Computed values

We ran r2SCAN+D3(BJ)-ATM on the (100) surface of SrO$_2$ (Immm) (d$_{slab}$ = 6.3 Å) and found that its ionization potential is 3.15 eV.
When Cd$_{\mathrm{Zn}}$ (site 1 of 3) in AlZn$_4$Au$_3$Ca$_2$ (C222) (1 out of 12) is calculated with DFT (r2SCAN), the density of states within about 0.4 eV of the Fermi level is 0.392 states/eV per atom.